compound, symmetry, case, functional, remark, result
orthorhombic Sn2Ge3SeTe4, Imm2, -, DFT (r2SCAN), -, min. optical phonon freq. at Γ (imag. as negative) -52.17 cm-1
monoclinic MoZrSi2, P2_1/m, -, PET-OMat-S (machine-learned potential), doubtful: it relaxed to a cell whose proportions differ from the given one's by over 8%, bulk modulus K 170 GPa
tetragonal YLaP2, P4/mmm, -, hybrid DFT (HSE06), -, mean atomic volume 25.3 Å3/atom
monoclinic AlLuSi2O7, C2, -, DFT (PBEsol), -, GH 70.73 GPa; E_VRH 185.2 GPa; maximum phonon frequency at Γ (simulation cell) 998.8 cm-1; formation energy referenced to the C2/m phases of Lu2Si2O7 and Al2Si2O7 0.784 meV per atom; ν (Hill average) 0.309; longitudinal sound speed in the polycrystalline material 7.039 km/s
trigonal SnPd3Mg2, P-3m1, -, DFT (PBEsol), -, mean atomic volume 16.2 Å3/atom
tetragonal AuLaOSe, P4/nmm, -, DFT (PBEsol), -, calculated minimum vertical band gap 0.380 eV
hexagonal In2Mg, P-62m, -, hybrid DFT (HSE06), doubtful: it includes the strain energy of another functional's geometry, formation energy -0.03 eV atom⁻¹
tetragonal ScNaO2, I4_1/amd, -, DFT (PBEsol), -, "min. optical phonon freq. at Γ (imag. as negative) 120.0 cm-1; average lattice thermal conductivity at room temperature 6.024 W/(m·K); κL (⊥ c, 300 K) 6.832 W/(m·K); lattice thermal conductivity in the c direction at room temperature 4.410 W/(m·K); mean κ_lat of the monoisotopic crystal at room temperature 6.026 W/(m·K)"
monoclinic ordered Sn0.4Si0.4Ge0.2, Cm, -, hybrid DFT (HSE06), -, hole conductivity effective mass (directional harmonic mean) 0.110 mₑ; formation energy referenced to the C2/m phases of Sn2Si3 and Sn2Ge3 4.769 meV per atom
thortveitite (scandium disilicate), -, -, DFT (PBEsol), without LO-TO splitting, highest-frequency Γ mode without LO–TO splitting 1136 cm-1
tetragonal CdRu2Y3, P4/mmm, lattice fixed to that of Y3Ru2In, hybrid DFT (HSE06), -, D(E) averaged from about 0.2 eV below to about 0.2 eV above EF 0.607 states/eV per atom
Hf2ZrSe4Te2, P3m1, -, r2SCAN+rVV10, -, D(E) averaged from about 0.2 eV below to about 0.2 eV above EF 0.145 states/eV per atom; GH 21.73 GPa; E_VRH 52.90 GPa; elastic stiffness constant C11 102.2 GPa; elastic stiffness constant C12 20.35 GPa; elastic stiffness constant C13 9.19 GPa
delafossite CuInO2, R-3m, +2.4% shear strain between [0001] and [1-100], DFT (PBEsol), -, min. optical phonon freq. at Γ (imag. as negative) 124.7 cm-1
GeSi3, P3m1, -, PET-OMAD-S (machine-learned potential), -, mean atomic volume 20.6 Å3/atom
tetragonal Sn2GaCuBa, I4mm, -, hybrid DFT (HSE06), -, D(E) averaged from about 0.2 eV below to about 0.2 eV above EF 0.212 states/eV per atom
InAl4P5, I-4m2, -, hybrid DFT (HSE06), -, min. optical phonon freq. at Γ (imag. as negative) 74.61 cm-1
orthorhombic GaAlCaSe4, Ama2, -, SOGGA11, -, mean atomic volume 25.6 Å3/atom
Sr2Au2ZnSi5, Amm2, +1% uniaxial strain along [100], DFT (r2SCAN), -, longest center-to-vertex distance in the Zn coordination polyhedron 2.617 Å; mean transverse strain ε_trans -0.310 %
cubic AlKCs2H6, Fm-3m, -, PET-OMAD-S (machine-learned potential), -, GH 17.44 GPa; E_VRH 41.23 GPa; elastic stiffness constant C11 46.94 GPa; elastic stiffness constant C12 8.96 GPa; elastic stiffness constant C44 16.47 GPa; ν (Hill average) 0.182
orthorhombic Ti2ZrWN4, Pmm2, -, SCAN, -, D(E) averaged from about 0.2 eV below to about 0.2 eV above EF 0.456 states/eV per atom
tetragonal NiCoAu10, I4/mmm, -, PET-OMat-S (machine-learned potential), not the ground state, elastic stiffness constant C44 21.48 GPa; ν (Hill average) 0.449; longitudinal sound speed in the polycrystalline material 3.008 km/s; shear sound speed (polycrystalline) 0.915 km/s; Debye temperature (elastic) 121.2 K
orthorhombic Sn4Ag, Ccce, -, hybrid DFT (HSE06), -, bulk modulus K 56 GPa
CsNa2SbSe3S, Cm, -, r2SCAN+SOC, -, calculated electronic band gap 2.06 eV
tetragonal InY5, P4/mmm, -, optB88-vdW, -, formation energy -0.17 eV atom⁻¹